Calculated properties

zirconium sulfide Zr2S3 (#12), (0 1 0) surface, 21.4 Å film | hybrid DFT (HSE06) | work function 4.07 eV
Ge3S2I2 (C2/m), sheet, 2 layers | hybrid DFT (HSE06) | ionization energy 5.49 eV
TiGeO4, (100) film, about 9 Å thick (on the ordered crystal's own axes), with Nb for the outermost Ti | DFT-PBEsol (remark: doubtful) | work function 4.51 eV
pentatitanium trisilicide (Ti5Si3) (#140) | DFT (r2SCAN) | density of states within about 0.4 eV of the Fermi level 0.998 states/eV per atom
Au2In6Sn (P-3m1) | hybrid DFT (HSE06) | density of states within about 0.2 eV of the Fermi level 0.297 states/eV per atom
Pt5In intermetallic (#12), (0 1 0) surface, 8.5 Å film | DFT-PBEsol | work function 5.30 eV
vanadium ruthenium silicide VRu3Si2 (#123), (1 1 0) surface, 4.1 Å film | DFT-PBEsol | work function 4.93 eV
TiTa intermetallic (#129), (1 0 0) surface, 11.4 Å film | DFT-PBEsol | work function 3.68 eV
In4P2AsSb (P3m1), (11-20) surface, 10.7 Å film | HISS | calculated smallest direct gap 1.567 eV
Ta2AgPd3Cu2 intermetallic (#139) | DFT-PBEsol | density of states within about 0.4 eV of the Fermi level 0.533 states/eV per atom
AuCu2AlS4 (I-42m), neutral S-on-Au antisite, 32-atom cell, from the pure elements | hybrid DFT (HSE06) (remark: doubtful: it includes the strain energy of another functional's geometry) | formation energy 1.07 eV
Ga4Al3AsSb6 (P1) | DFT (r2SCAN) | calculated gap between filled and empty levels 0.000 eV
tetragonal cesium pertechnetate, (0 0 1) surface, 13.9 Å film | AM05 | electron affinity 3.13 eV
Bi3Pt4SbSe4 (#8) | PET-MAD-S 1.6 (machine-learned potential) | formation energy -0.38 eV/atom
barium rhodium boride BaRhB (#129), (1 0 0) surface, 9.7 Å film | hybrid DFT (HSE06) (remark: doubtful: it includes the strain energy of another functional's geometry) | surface energy 0.98 J/m2
Sn4S3Se2Te3 (#8), Sb on the Sn site (next to 3 S, 2 Se and 1 Te), 1 in 8 | DFT (r2SCAN) | substitution energy 0.85 eV
Mg2Pt5Au intermetallic (#55), neutral Au-on-Pt antisite (site 2 of 3), 32-atom cell, from the pure elements | DFT (LDA) (remark: doubtful: it includes the strain energy of another functional's geometry) | formation energy 0.05 eV
HgCd4S4Se (#160), (11-20) surface, 4.2 Å film | hybrid DFT (HSE06) | calculated band gap 2.74 eV
Y3CuGa2Al3 intermetallic (#189) | DFT (r2SCAN) | density of states within about 0.2 eV of the Fermi level 0.419 states/eV per atom
chalcopyrite cadmium tin phosphide | optB88-vdW | shear modulus (Hill average) 27.28 GPa | Young's modulus (Hill average) 70.42 GPa | elastic constant C11 80.68 GPa | elastic constant C12 45.66 GPa | elastic constant C13 43.82 GPa | elastic constant C33 77.28 GPa
ZrAgAl intermetallic (#107), (1 0 0) surface, 10.6 Å film | EAM (force field) | surface energy 1.26 J/m2
sodium strontium lanthanum sulfide NaSr2LaS4 (#10), neutral Na-on-La antisite, 32-atom cell | PBEsol+D3(BJ) (remark: doubtful: the moment doesn't fit the electron count, so bands are partly filled on this k-mesh) | net spin moment of the cell 1.394 μB | largest spin moment on one atom 0.156 μB
rubidium gallium hydride RbGaH2 (#62), Ba on the Rb site, 1 in 16 | DFT-PBEsol | calculated widest gap near the Fermi level 1.407 eV | calculated gap between filled and empty levels 0.000 eV
MnTa2S4Se2 (P3m1), Zr substituting for Ta (site 1 of 2), 1 in 8 | PBEsol+DMFT (remark: not the ground state) | largest lasting moment of a d shell in the paramagnet 2.783 μB | largest instantaneous moment of a d shell 3.117 μB